First-principles data

amorphous indium zinc oxide with an atomic In:Zn ratio of 5:1, O atom (bonded to 4 In; 3.37 Å from the defect) at interstitial H (charge -1; as a hydroxyl; nearest metals Zn at 2.2 Å, In at 2.3 Å, In at 2.6 Å, In at 2.8 Å and In at 3.4 Å) by HSE06 on r2SCAN geometries (remark: such values missed their lab check; a learned potential made the glass; it may ionize in a larger cell; metals trap two of the electrons, and in HSE06 such forms are almost never as stable as charge +1) -> quadrupole coupling C_Q of ¹⁷O -3.16 MHz
amorphous indium gallium zinc oxide with an atomic ratio of In:Ga:Zn = 1:2:1, O atom (bonded to 2 Ga and 1 Zn; 2.85 Å from the defect) at an O vacancy (charge +2; the missing O was bonded to 1 In and 3 Ga; nearest metals In at 2.0 Å, Ga at 2.3 Å, Ga at 2.3 Å, Ga at 2.6 Å and Ga at 3.4 Å) by HSE06 on r2SCAN geometries (remark: such values missed their lab check; a learned potential made the glass; includes a lasting rearrangement of the glass) -> quadrupole coupling C_Q of ¹⁷O 5.69 MHz
amorphous InGaZnO4, O atom (bonded to 3 Ga; 2.76 Å from the defect) at an O vacancy with one H 2.3 Å away (charge -1; as H on metal; the missing O was bonded to 1 In and 2 Ga; the metals nearest to the vacant site are Ga at 1.5 Å, Zn at 1.6 Å, Zn at 2.3 Å, Ga at 2.5 Å and Ga at 3.0 Å) by HSE06 on r2SCAN geometries (remark: such values missed their lab check; a learned potential made the glass; metals trap two of the electrons, and in HSE06 such forms are almost never as stable as charge +1) -> quadrupole coupling C_Q of ¹⁷O 5.18 MHz
amorphous indium gallium zinc oxide with an atomic ratio of In:Ga:Zn = 3:1:2, O atom (bonded to 1 In, 1 Ga and 1 Zn; 2.63 Å from the defect) at two interstitial H from a split H2 (charge 0; as one H on metal and a hydroxyl; the metals nearest to either H are Zn at 1.6 Å, Zn at 1.9 Å, Ga at 2.3 Å, Zn at 2.5 Å and In at 2.7 Å) by HSE06 on r2SCAN geometries (remark: such values missed their lab check; a learned potential made the glass; includes a lasting rearrangement of the glass) -> quadrupole coupling C_Q of ¹⁷O 4.81 MHz
amorphous In-Zn oxide (In:Zn = 2:1), O atom (bonded to 1 In and 3 Zn; to 2 In and 3 Zn without the defect; 3.71 Å from the defect) at interstitial H (charge -1; as H on metal; nearest metals In at 1.8 Å, Zn at 2.2 Å, Zn at 2.5 Å, In at 2.7 Å and In at 3.0 Å) by LAK on r2SCAN geometries (remark: such values missed their lab check; a learned potential made the glass; usually not the lowest form at this charge; includes a lasting rearrangement of the glass) -> quadrupole coupling C_Q of ¹⁷O 1.59 MHz
amorphous In-Ga-Zn oxide (In:Ga:Zn = 1:3:6), O atom (bonded to 1 In, 1 Ga and 2 Zn at 1.88 to 2.14 Å), defect-free, quenched sample 5 by LAK on r2SCAN geometries (remark: such values missed their lab check; a learned potential made the glass) -> quadrupole coupling C_Q of ¹⁷O -3.06 MHz
amorphous In-Ga-Zn oxide (In:Ga:Zn = 3:1:1), O atom (bonded to 3 In and 1 Ga at 2.08 to 2.41 Å), defect-free, quenched sample 7 by r2SCAN with semicore states (remark: such values missed their lab check; a learned potential made the glass) -> quadrupole coupling C_Q of ¹⁷O 0.91 MHz
amorphous indium gallium oxide with an atomic In:Ga ratio of 1:5, O atom (bonded to 4 Ga; 3.89 Å from the defect) at interstitial H (charge +1; as a hydroxyl; nearest metals Ga at 2.4 Å, Ga at 2.5 Å, Ga at 2.9 Å, In at 3.0 Å and Ga at 3.1 Å) by r2SCAN (remark: such values missed their lab check; a learned potential made the glass; includes a lasting rearrangement of the glass) -> quadrupole coupling C_Q of ¹⁷O -2.24 MHz, field-gradient asymmetry η 0.52
amorphous In-Ga oxide (In:Ga = 2:1), O atom (bonded to 4 In; 2.80 Å from the defect) at interstitial H (charge -1; as a hydroxyl; nearest metals Ga at 2.5 Å, In at 2.6 Å, In at 2.7 Å, Ga at 2.8 Å and In at 3.5 Å) by HSE06 on r2SCAN geometries (remark: such values missed their lab check; a learned potential made the glass; it may ionize in a larger cell; metals trap two of the electrons, and in HSE06 such forms are almost never as stable as charge +1) -> quadrupole coupling C_Q of ¹⁷O 3.74 MHz
amorphous gallium zinc oxide with an atomic Ga:Zn ratio of 1:1, O atom (bonded to 2 Ga and 2 Zn; 3.12 Å from the defect) at an O vacancy holding two H (charge 0; as two H on metals; the missing O was bonded to 1 Ga and 2 Zn; nearest metals Ga at 1.8 Å, Zn at 2.0 Å, Zn at 2.1 Å, Zn at 2.8 Å and Zn at 3.7 Å) by LAK on r2SCAN geometries (remark: such values missed their lab check; a learned potential made the glass) -> quadrupole coupling C_Q of ¹⁷O -2.36 MHz
amorphous In-Ga-Zn oxide (In:Ga:Zn = 3:2:1), O atom (bonded to 2 In and 2 Ga at 1.94 to 2.37 Å), defect-free, quenched sample 3 by r2SCAN with semicore states (remark: such values missed their lab check; a learned potential made the glass) -> quadrupole coupling C_Q of ¹⁷O -3.09 MHz
amorphous indium gallium oxide with an atomic In:Ga ratio of 3:1, O atom (bonded to 2 In and 1 Ga; 2.86 Å from the defect) at an O vacancy (charge +2; the missing O was bonded to 2 In and 1 Ga; nearest metals Ga at 2.3 Å, In at 2.5 Å, In at 2.5 Å, Ga at 2.6 Å and In at 2.9 Å) by HSE06 on r2SCAN geometries (remark: such values missed their lab check; a learned potential made the glass) -> quadrupole coupling C_Q of ¹⁷O 4.92 MHz
amorphous Ga2O3, O atom (bonded to 3 Ga; 2.64 Å from the defect) at an O vacancy holding two H (charge 0; as two H on metals; the missing O was bonded to 3 Ga; nearest metals Ga at 1.7 Å, Ga at 2.1 Å, Ga at 2.9 Å, Ga at 3.2 Å and Ga at 3.5 Å) by r2SCAN (remark: such values missed their lab check; a learned potential made the glass) -> quadrupole coupling C_Q of ¹⁷O 5.97 MHz, field-gradient asymmetry η 0.47
amorphous indium zinc oxide with an atomic In:Zn ratio of 1:5, O atom (bonded to 1 In and 3 Zn; 2.99 Å from the defect) at an O vacancy holding two H (charge +2; as one H on metal and a hydroxyl; the missing O was bonded to 2 In and 2 Zn; nearest metals Zn at 1.8 Å, In at 2.4 Å, In at 2.4 Å, Zn at 2.8 Å and Zn at 3.6 Å) by LAK on r2SCAN geometries (remark: such values missed their lab check; a learned potential made the glass) -> quadrupole coupling C_Q of ¹⁷O 1.94 MHz
amorphous In-Zn oxide (In:Zn = 1:2), O atom (bonded to 1 In and 3 Zn at 1.95 to 2.18 Å), defect-free, quenched sample 5 by r2SCAN with semicore states (remark: such values missed their lab check; a learned potential made the glass) -> quadrupole coupling C_Q of ¹⁷O 2.01 MHz
amorphous indium gallium oxide with an atomic In:Ga ratio of 1:2, O atom (bonded to 3 Ga; 3.36 Å from the defect) at interstitial H (charge -1; as H on metal; nearest metals Ga at 1.7 Å, Ga at 1.9 Å, In at 3.3 Å, Ga at 3.4 Å and Ga at 3.4 Å) by HSE06 on r2SCAN geometries (remark: such values missed their lab check; a learned potential made the glass; usually not the lowest form at this charge) -> quadrupole coupling C_Q of ¹⁷O 6.99 MHz
amorphous indium gallium zinc oxide with an atomic ratio of In:Ga:Zn = 5:1:6, O atom (bonded to 2 In and 2 Zn; 2.89 Å from the defect) at interstitial H (charge +1; as a hydroxyl; nearest metals Zn at 2.4 Å, Zn at 2.4 Å, In at 2.6 Å, Ga at 2.7 Å and In at 2.9 Å) by LAK on r2SCAN geometries (remark: such values missed their lab check; a learned potential made the glass) -> quadrupole coupling C_Q of ¹⁷O 2.97 MHz
amorphous Ga-Zn oxide (Ga:Zn = 1:2), O atom (bonded to 2 Ga and 1 Zn at 1.82 to 2.00 Å), defect-free, quenched sample 3 by LAK on r2SCAN geometries (remark: such values missed their lab check; a learned potential made the glass) -> quadrupole coupling C_Q of ¹⁷O 5.36 MHz
amorphous indium gallium zinc oxide with an atomic ratio of In:Ga:Zn = 1:4:1, O atom (bonded to 2 In, 1 Ga and 1 Zn; 2.97 Å from the defect) at an O vacancy (charge 0; the missing O was bonded to 2 Ga and 1 Zn; nearest metals Zn at 1.3 Å, Ga at 1.5 Å, Ga at 2.9 Å, Ga at 3.2 Å and Ga at 3.3 Å) by HSE06 on r2SCAN geometries (remark: such values missed their lab check; a learned potential made the glass) -> quadrupole coupling C_Q of ¹⁷O -2.21 MHz
amorphous indium gallium zinc oxide with an atomic ratio of In:Ga:Zn = 10:1:1, O atom (bonded to 3 In; 2.70 Å from the defect) (the lower in coupling of 2 such) at an O vacancy with one H 2.1 Å away (charge -1; as H on metal; the missing O was bonded to 3 In and 1 Zn; the metals nearest to the vacant site are In at 1.6 Å, In at 1.8 Å, Zn at 2.4 Å, In at 2.8 Å and In at 3.5 Å) by LAK on r2SCAN geometries (remark: such values missed their lab check; a learned potential made the glass; it may ionize in a larger cell; metals trap two of the electrons, and in HSE06 such forms are almost never as stable as charge +1) -> quadrupole coupling C_Q of ¹⁷O 4.67 MHz
amorphous gallium zinc oxide with an atomic Ga:Zn ratio of 5:1, O atom (bonded to 2 Ga and 1 Zn; 2.80 Å from the defect) at an O vacancy (charge 0; the missing O was bonded to 3 Ga; nearest metals Ga at 1.5 Å, Ga at 1.6 Å, Ga at 2.2 Å, Ga at 3.1 Å and Zn at 3.5 Å) by LAK on r2SCAN geometries (remark: such values missed their lab check; a learned potential made the glass) -> quadrupole coupling C_Q of ¹⁷O 4.99 MHz
amorphous indium gallium zinc oxide with an atomic ratio of In:Ga:Zn = 4:1:1, O atom (bonded to 2 In and 1 Zn; 3.13 Å from the defect) at an O vacancy with one H 2.6 Å away (charge -1; as H on metal; the missing O was bonded to 3 In and 1 Zn; the metals nearest to the vacant site are Ga at 1.7 Å, In at 1.7 Å, In at 2.5 Å, In at 2.9 Å and Zn at 3.2 Å) by LAK on r2SCAN geometries (remark: such values missed their lab check; a learned potential made the glass; metals trap two of the electrons, and in HSE06 such forms are almost never as stable as charge +1) -> quadrupole coupling C_Q of ¹⁷O 4.69 MHz
amorphous Ga-Zn oxide (Ga:Zn = 1:5), O atom (bonded to 1 Ga and 3 Zn; 3.14 Å from the defect) at interstitial H (charge -1; as a hydroxyl; nearest metals Ga at 2.4 Å, Zn at 2.4 Å, Zn at 2.8 Å, Zn at 3.0 Å and Zn at 3.1 Å) by HSE06 on r2SCAN geometries (remark: such values missed their lab check; a learned potential made the glass; metals trap two of the electrons, and in HSE06 such forms are almost never as stable as charge +1; includes a lasting rearrangement of the glass) -> quadrupole coupling C_Q of ¹⁷O -0.97 MHz
amorphous In2O3, O atom (bonded to 3 In; 2.73 Å from the defect) at interstitial H (charge -1; as a hydroxyl; nearest metals In at 2.4 Å, In at 2.5 Å, In at 2.7 Å, In at 2.9 Å and In at 2.9 Å) by HSE06 on r2SCAN geometries (remark: such values missed their lab check; a learned potential made the glass; it may ionize in a larger cell; metals trap two of the electrons, and in HSE06 such forms are almost never as stable as charge +1; includes a lasting rearrangement of the glass) -> quadrupole coupling C_Q of ¹⁷O 4.44 MHz